Compound; Case; Theory; Remark; Result
hydroxylated monoclinic HfO2(-111), with 2.3 terminal OH and 2.3 bridging OH per nm²; "reaction Hf(NEtMe)4 → Hf(NEtMe)3* + NEtMe* (with further changes of bonds; Hf(NEtMe)4 = tetrakis(ethylmethylamido)hafnium), 1.31 nm² cell, gas at 10 Pa"; transition-state theory on HSE06-D3(BJ)//r²SCAN+rVV10; "r2SCAN+rVV10 missed its lab check on sticking probabilities; crowded by its periodic images; other bonds change too; the product can fall back, so it assumes a further step that takes 1 s; with estimated vibrations"; "log10 of the net rate per site in s⁻¹, ignoring competing reactions (150 °C) 3.6; log10 of the net rate per site in s⁻¹, ignoring competing reactions (250 °C) 4.0; log10 of the net rate per site in s⁻¹, ignoring competing reactions (350 °C) 4.0; log10 of the net rate per site in s⁻¹, ignoring competing reactions (450 °C) 1.7"
clean TiN(100); inhibitor layer of (dimethylamino)dimethyl(3,3,3-trifluoropropyl)silane (bound by SiMe2(C2H4CF3)(NMe2) → SiC7H15NF3* + ½ H2), A = 1.78 nm² per cell; r²SCAN+rVV10; "this method missed its lab check on layers' densities and losses; this layer may not form"; saturation coverage (until sites run out or further molecules gain over 0.5 eV less than the first) 1.7 molecules per nm²
amorphous SiO2 with 4.1 OH per nm²; "H2O adsorbed on a full inhibitor layer of butyltrihydroxysilane (bound by Si(nBu)(OH)3 + H* → SiC4H11O2* + H2O; 2.8 per nm²), 1.45 nm² cell, gas at 10 Pa"; transition-state theory on ωB97M-V//r²SCAN+rVV10; "r2SCAN+rVV10 missed its lab check on layers' densities and losses; one patch of a glass that a learned potential made; the slab has a lower form"; log10 of the equilibrium fractional coverage by the intact molecule, ignoring reactions (250 °C) -4.7
bare ruthenium(0001); "HfCl4 adsorbed on a full inhibitor layer of butylsilane (bound by SiH3(nBu) → SiC4H10* + H2; 6.3 per nm²), less one molecule per cell,, A = 1.57 nm² per cell"; r²SCAN+rVV10; the reference layer relaxed to a lower form; "shortest distance from the molecule's Hf to an inhibitor's H 2.94 Å; height of the precursor's Hf above the undisturbed layer's top heavy atom 2.5 Å; net Bader charge of the adsorbed molecule 0.00 e"
W(110), with half a layer of O in threefold hollows (2×1); "HfCl4 adsorbed on a full inhibitor layer of butanethiol (bound by BuSH → C4H9S* + ½ H2; 5.3 per nm²), less one molecule per cell,, 1.70 nm² cell"; r²SCAN+rVV10; "the adsorbed precursor has a lower state, perhaps behind a barrier; the reference layer relaxed to a lower form"; "shortest distance from the molecule's Hf to an inhibitor's H 3.29 Å; height of the precursor's Hf above the undisturbed layer's top heavy atom 0.8 Å; net Bader charge of the adsorbed molecule 0.01 e"